DFT results

compound  space group  case  method  result
trigonal V3W4N7  P3m1, #156  -0.8% uniaxial strain along [0001]  r2SCAN meta-GGA  average lateral strain 0.192 %
tetragonal HfGeO4  P-4m2, #115  -  revPBE  m_e* 0.25 m₀
Hf2Zr3O10  I4/mmm  +3% biaxial strain in the (001) plane, other dimensions held  DFT (PBE)  harmonic mean of the directional hole effective masses 0.714 m₀; ⟨σ_∥⟩ (tension positive) 16.63 GPa
LuIn2GaO6  R3  -  DFT-LDA  average volume per atom 11.7 Å^3/atom